Calculated properties

Q: What does HSE06 on r2SCAN geometries give for a Zn atom (bonded to 5 O; 3.38 Å from the defect) at an O vacancy holding one H (charge +1; as H on metal; the missing O was bonded to 1 In and 2 Zn; nearest metals Zn at 1.8 Å, In at 2.0 Å, Zn at 2.6 Å, Zn at 3.4 Å and Zn at 3.4 Å) in amorphous 2:1:3 indium-gallium-zinc oxide (remark: such values missed their lab check; a learned potential made the glass)?
A: The quadrupole coupling C_Q of ⁶⁷Zn is 7.4 MHz.

Q: What does r2SCAN+rVV10 + spin-orbit coupling give for an adatom of In on free-standing monolayer 1T-ZrSe2 (remark: a shallow level, mostly set by the cell's size; depends on the cell's size; such values missed their lab check)?
A: The transition level above valence band (+1/0) is 0.51 eV, the transition level below conduction band (+1/0) is 0.18 eV and the transition level relative to the vacuum level (+1/0) is -5.32 eV.

Q: What does DFT-r2SCAN give for an O atom (bonded to 4 In; 2.82 Å from the defect) at interstitial H (charge -1; as a hydroxyl; nearest metals Zn at 2.5 Å, In at 2.5 Å, In at 2.7 Å, In at 2.8 Å and In at 3.0 Å) in amorphous 4:1:1 indium-gallium-zinc oxide (remark: not checked against measurements; a learned potential made the glass; metals trap two of the electrons, and in HSE06 such forms are almost never as stable as charge +1; includes a lasting rearrangement of the glass; without the cell's charged background, about 0.2 eV higher per unit of positive charge; with the core hole its sign may differ)?
A: The initial-state O 1s binding-energy shift (relative to its element's mean in the defect-free film) is -0.06 eV and the initial-state O 1s binding-energy shift (relative to the same atom without the defect) is 0.03 eV.

Task: estimate the PBEsol on HSE06 geometries result for the beryllium-vacancy pair (Be_B–V_N) in hexagonal BN (at the measured lattice, charge +1, spin 1/2, about Cs symmetry, nucleus: N with 3 B at 1.38 to 1.48 Å, 1.38 Å from the atom with the most spin, mean of 2 alike, the higher in isotropic coupling's size of 2 such) (remark: this charge is never the stable one).
Answer: isotropic ¹⁴N hyperfine coupling a 5.63 MHz, axial ¹⁴N hyperfine coupling b (A∥ = a + 2b) 2.22 MHz and net spin on the atom (in its Voronoi cell) 0.027 electrons

Task: estimate the DFT-r2SCAN result for an O atom (bonded to 2 In and 2 Zn; 3.41 Å from the defect) at an O vacancy holding one H (charge -1; as H on metal; the missing O was bonded to 1 In and 3 Zn; nearest metals Zn at 1.3 Å, In at 2.0 Å, Zn at 2.1 Å, Zn at 2.3 Å and Zn at 3.1 Å) in amorphous In-Zn oxide (In:Zn = 1:3) (remark: not checked against measurements; a learned potential made the glass; it may ionize in a larger cell; metals trap two of the electrons, and in HSE06 such forms are almost never as stable as charge +1; without the cell's charged background, about 0.2 eV higher per unit of positive charge; with the core hole its sign may differ).
Answer: initial-state O 1s binding-energy shift (relative to its element's mean in the defect-free film) -0.41 eV and initial-state O 1s binding-energy shift (relative to the same atom without the defect) -0.31 eV

Task: estimate the HSE06 on r2SCAN+rVV10 geometries result for La,Ta-codoped polar orthorhombic Hf0.5Zr0.5O2 (Pca2₁) with 6.25% La and 6.25% Ta on the cation sites (εxx = εyy = -2% referred to the polar phase's (001) plane, this phase's own lowest-energy orientation, one SQS realization, Hf14Zr14La2Ta2O64) (remark: not checked against measurements).
Answer: highest filled level relative to the polar Pca21 film's (aligned at the anions) -0.05 eV and lowest empty level relative to the polar Pca21 film's (aligned at the anions) -0.06 eV

Q: What does DFT-HSE06 give for the magnesium-vacancy pair (Mg_Al–V_Al) in rhombohedral LaAlO3 (most stable geometry for each charge state) (remark: rough, as the host's stress is far from linear; not checked against measurements)?
A: The lowest principal value of the elastic dipole (positive if it expands the crystal) (charge -2, Fermi level at the valence band top) is 3.7 eV, the middle principal value of the elastic dipole (positive if it expands the crystal) (charge -2, Fermi level at the valence band top) is 21.6 eV and the highest principal value of the elastic dipole (positive if it expands the crystal) (charge -2, Fermi level at the valence band top) is 24.9 eV.

Q: What does PBEsol on HSE06 geometries give for the indium-platinum pair (In_Si–Pt_Si) in Si-I (charge 0, spin 1/2, about Cs symmetry, nucleus: Si with 1 Pt at 2.34 Å and 3 Si at 2.34 to 2.35 Å, with the most spin) (remark: the isotropic part lacks core polarization)?
A: The isotropic ²⁹Si hyperfine coupling a is -40.8 MHz and the axial ²⁹Si hyperfine coupling b (A∥ = a + 2b) is -19.7 MHz.

Task: estimate the B3LYP-D4/C-PCM result for the 1st TS of Zr-O scission in ZrO2 wet etching (etchant HF, water solvent, cluster model ZrF3-OZr(OH)3) (3 further explicit waters, etchant at 1 mol/L, a path on which the metal first binds the new group; at this point: Zr-F forms and H transfer).
Answer: Zr-O distance (bond to the leaving group) 1.948 Å, magnitude of the imaginary frequency 68 cm-1 and angle between the forming bond and the bond to the leaving group 70 degrees

Q: What does RPBE on r2SCAN geometries give for the recoil ejection of ZrF2 from the surface of fluorinated monoclinic ZrO2(001), with 7.5 bridging F per nm² (kick along the outward normal to the group ZrF2 as a whole with ligands that it shared with its neighbours, which has 4 Zr-O and 2 F-Zr bonds to the surface and whose Zr lies 1.14 Å below the highest atom, 1.07 nm² cell at 0 K) (remark: not checked against measurements)?
A: The frozen-atom removal energy (to take neutral ZrF2 far away with every atom frozen) is 14.48 eV.

Q: What does CCSD(T)//ωB97X-D3(BJ) give for the gas-phase dissociative ionization e⁻ + SnF4(CO) → SnF4⁺ + CO + 2 e⁻ (remark: not checked against measurements)?
A: The thermochemical threshold energy at 0 K is 14.59 eV.

Task: estimate the PBEsol ΔSCF on r2SCAN+rVV10 geometries result for a surface N atom (bonded to 3 Si; 2.1 Å below the adsorbate-free surface's top heavy atom) beside intact adsorbed acetic acid on bare β-Si3N4 (10-10) surface (adsorption density 0.76 nm⁻²) (remark: its lab check passed, but had no case like this; at best metastable, as a reacted form is lower; a bond of the surface opens).
Answer: core-level N 1s binding energy (from the vacuum level of the adsorbate-free surface, calibrated to one measured line) 403.17 eV and core-level N 1s binding-energy shift (relative to the substrate's own line) -0.49 eV

Q: What does r2SCAN on HSE06 geometries give for the yttrium-hydrogen pair (Y_Zr–H_i) in ordered Hf0.5Zr0.5O2 (Pc) (polar orthorhombic phase, Hf and Zr in alternate (001) planes, charge +1, spin 1/2, about C1 symmetry, nucleus: H with 1 O at 0.97 Å, 1 Hf at 2.43 Å, 1 Zr at 2.43 Å and 1 Y at 2.74 Å, part of the defect, 2.96 Å from the atom with the most spin) (remark: a lower, rearranged state exists)?
A: The isotropic ¹H hyperfine coupling a is -0.04 MHz, the axial ¹H hyperfine coupling b (A∥ = a + 2b) is 2.28 MHz and the net spin on the atom (in its Voronoi cell) is -0.002 electrons.

Task: estimate the r2SCAN ΔSCF on r2SCAN+rVV10 geometries result for an N atom (in C12H30N4W; bonded to 2 C and W) of reacted W(NtBu)2(NMe2)2 (split into C10H24N3W (on N and Ta) and C2H6N (on Ta)) on clean, distorted cubic TaN(100) surface (adsorption density 0.65 nm⁻²) (remark: not checked against measurements; the thin slab distorts; the surface is metastable, as it has a lower form; the slab is probably too thin, so it may be 0.4 eV off; other products may be lower).
Answer: initial-state part of the N 1s shift (relative to N bonded to 2 C and W in gaseous W(NtBu)2(NMe2)2, after adding the adsorbate-free surface's work function) 0.56 eV

Task: estimate the r2SCAN+rVV10 result for (La, P) co-doped monoclinic HfO2 (P21/c) with 6.25% La and 6.25% P on the cation sites (0 GPa, Hf28La2P2O64 quasirandom supercell, single configuration) (remark: not checked against measurements).
Answer: mean optical permittivity 4.43

Task: estimate the PBEsol on HSE06 geometries result for the hafnium-zirconium pair (Hf_La–Zr_La) in hexagonal La2O3 (P-3m1) (charge +1, spin 1/2, about Cs symmetry, nucleus: O with 1 Zr at 2.07 Å and 3 La at 2.40 to 2.44 Å, 2.07 Å from the atom with the most spin, mean of 2 alike) (remark: this charge is never the stable one; the sign means little, as η is near 1).
Answer: quadrupole coupling eQVzz/h of ¹⁷O -0.52 MHz

Task: estimate the DFT-r2SCAN result for an O atom (bonded to 1 In and 2 Ga; 3.24 Å from the defect) at an O vacancy (charge +2; the missing O was bonded to 3 Ga; nearest metals Ga at 1.9 Å, Ga at 2.2 Å, Ga at 2.8 Å, Ga at 3.0 Å and Ga at 3.3 Å) in amorphous In-Ga oxide (In:Ga = 1:5) (remark: not checked against measurements; a learned potential made the glass; includes a lasting rearrangement of the glass; without the cell's charged background, about 0.2 eV higher per unit of positive charge; with the core hole its sign may differ).
Answer: initial-state O 1s binding-energy shift (relative to its element's mean in the defect-free film) 0.07 eV and initial-state O 1s binding-energy shift (relative to the same atom without the defect) 0.32 eV

Task: estimate the ωB97M-V/SMD//B3LYP-D4 result for the aqueous cleavage of the Si-O bond of Si(OH)2-O in the ring Si(OH)2O(SiH2O) (a cluster model of strained SiO2) by H3PO4 (3 further explicit waters, etchant at 1 mol/L, associative path) (remark: this method missed its lab check).
Answer: electronic energy of the intermediate relative to the separated reactants (adduct) -70.6 kJ/mol

Task: estimate the ωB97X-D3(BJ) result for the gas-phase oxidative addition Rh(hfac)(CO) + H2O -> RhH(hfac)(OH)(CO) (hfac = hexafluoroacetylacetonate) (hfac: hexafluoroacetylacetonate) (remark: a species has a lower, rearranged form).
Answer: O-H distance (broken bond, in the product) 2.61 Å, O-H Mayer bond order (broken bond, in the product) 0.02, Rh-O distance (new bond in the product) 1.92 Å, Rh-O Mayer bond order (new bond in the product) 1.00, Rh-H distance (new bond in the product) 1.50 Å and Rh-H Mayer bond order (new bond in the product) 0.97

Q: What does HSE06 ΔSCF give for an O atom (bonded to 2 Si at 1.66 to 1.67 Å with an angle of 166°; 5.5 Å from the defect's centre; 2.8 Å into the amorphous SiO2 from the Si/SiO2 interface at the channel's lower face) at an O vacancy (charge 0; 2.6 Å into the amorphous SiO2 from the SiO2/HfO2 interface nearest the channel's lower face) in a stack of (001) silicon with HfO2 over an interlayer of SiO2 (remark: atoms' shifts narrowly missed their lab check; one small model of the interface)?
A: The core-level O 1s binding-energy shift (relative to the mean line inside the amorphous SiO2 on the channel's upper face without the defect) is 0.47 eV.

Task: estimate the r2SCAN+rVV10 result for the 6-cation-layer free-standing (100) slab of α-PbO2-structured TiO2 (Pbcn) (top and bottom surfaces each with 1 HF added per 27 Å², Miller indices of the 4.5 × 5.5 × 4.9 Å cell) (remark: not checked against measurements).
Answer: change from the bulk in the spacing between cation layers 1 and 2 (counted from the surface, mean of both faces) 0.2 %, change from the bulk in the spacing between cation layers 2 and 3 (counted from the surface, mean of both faces) -0.3 % and change from the bulk in the spacing between cation layers 3 and 4 (counted from the surface, mean of both faces) -0.1 %

Q: What does r2SCAN ΔSCF on r2SCAN+rVV10 geometries give for a C atom (in C2H6In; bonded to 3 H and In; C-In 2.15 Å) of reacted InMe3 (split into C2H6In (on F and O) and CH3 (on Zn)) on wurtzite ZnO(10-10) bearing 11.9 F per nm² after fluorination (adsorption density 0.75 nm⁻²) (remark: its lab check passed, but had no case like this; the surface is metastable, as it has a lower form; other products may be lower)?
A: The core-level C 1s binding energy (from the vacuum level of the adsorbate-free surface, calibrated to one measured line) is 290.10 eV.

Task: estimate the DFT-r2SCAN result for cleavage through a sheet of Cd on Ir sites in the (111) plane of Ir (Fm-3m) (3.91 Cd per nm² or 1 per 4 primitive cells of the plane, neutral cell, cut between atomic planes 2.22 Å apart, with Cd on the relaxed surface after cleaving).
Answer: Bader charge of Cd 0.56 e, shortest Cd-Ir distance 2.831 Å and height of Cd above the outermost host atom 0.79 Å

Q: What does HISS give for an O vacancy with added N near the interface of amorphous Al2O3 on amorphous InGaZnO4 (0.6 Å into the amorphous Al2O3 from interface 1) (remark: one site in one model; the passivant doesn't stay bonded at the defect; includes a wider rearrangement of the stack; its depth differs with its charge; the same calculation in HSE06 missed its lab check)?
A: The transition level above valence band of amorphous InGaZnO4 (+4/-1) is 2.47 eV.

Task: estimate the r2SCAN ΔSCF on HSE06 geometries result for an O atom (bonded to 1 S at 1.53 Å and 1 Ga at 1.92 Å with an angle of 131°; bonded to the added S; 3.4 Å into the amorphous InGaZnO4 from the interface) at an O vacancy with added S (charge +6; 2.8 Å into the amorphous InGaZnO4 from the interface) in a stack of amorphous SiO2 on amorphous InGaZnO4 (remark: atoms' shifts narrowly missed their lab check; one small model of the interface; includes a wider rearrangement of the stack; an unsure alignment; atoms move off their sites; the passivant doesn't stay bonded at the defect).
Answer: core-level O 1s binding-energy shift (relative to the mean line inside the amorphous InGaZnO4 without the defect) 2.55 eV

Task: estimate the DFT-r2SCAN result for an O vacancy near the interface of SiO2 on Si3N4 (model 2) (1.3 Å from interface 1 in a-SiO2, coordinated by 2 Si) (remark: one site in one model; shallow levels aren't counted; includes a wider rearrangement of the stack).
Answer: stable charge with the Fermi level at the VBM of amorphous Si3N4 0.00 e and stable charge with the Fermi level at the CBM of amorphous Si3N4 -2 e

Q: What does optB88-vdW//rev-vdW-DF2 give for Al(N(CH3)2)2(acac) adsorbed on Al/Ru-terminated RuAl(110) (acac: acetylacetonate) (remark: the same calculation in rev-vdW-DF2 missed its lab check on binding energies)?
A: The harmonic free energy of adsorption at 10 Pa (200 °C) is -1.08 eV, the harmonic free energy of adsorption at 10 Pa (300 °C) is -0.70 eV and the harmonic free energy of adsorption at 10 Pa (400 °C) is -0.33 eV.

Task: estimate the PBE0-D3(BJ) on r2SCAN+rVV10 geometries result for the reaction Si-N + HBr → Si-Br + H-N of one molecule with one Si-N bond in amorphous-phase Si4O5N2 (breaking one 1.62 Å bond, chosen for its low saddle-point energy, between an attacked Si with 4 N ligands and a leaving N linking 2 Si at an angle of 142°) (remark: a learned potential made the glass; the highest of 2 saddles; the attacked bond doesn't fully break).
Answer: computed gap of the cell at Γ (at the transition state) 6.00 eV

Q: What does DFT-r2SCAN give for a free-standing wire, 0.81 nm across and running along [100], of orthorhombic Ni2Si (Pnma) (Ni16Si8 per period, 24 atoms in total) (remark: partly reconstructed from the ideal cut)?
A: The mean change in bond length on relaxing from the ideal cut is -1.2 % and the largest distance between nuclei across the wire is 6.8 Å.

Task: estimate the DD-RSH-CAM result for a rhenium atom occupying an yttrium lattice site in monoclinic YAl3N4 (Cm) (atomically ordered alloy).
Answer: emission width at 300 K (hole capture at charge +1) 0.58 eV

Task: estimate the r2SCAN with semicore states result for an In atom (bonded to 5 O at 2.06 to 2.24 Å) in amorphous 1:2:1 indium-gallium-zinc oxide (no defects, quench #5) (remark: such values missed their lab check, which had only other elements; a learned potential made the glass).
Answer: quadrupole coupling C_Q of ¹¹⁵In -273 MHz

Task: estimate the r2SCAN+rVV10//rev-vdW-DF2 result for the reaction Mo(PhEt)2* → Mo(cyclo[C(CHCH3)CHCHCHCHCH])(PhEt)* + H* on Mo(321) precovered with 7.8 H per nm² (1.67 nm² cell, PhEt: ethylbenzene) (remark: the same calculation in rev-vdW-DF2 missed its lab check on clean surfaces' barriers; it binds differently on the clean surface).
Answer: energy of the transition state less that on the clean surface, both relative to the gas 1.00 eV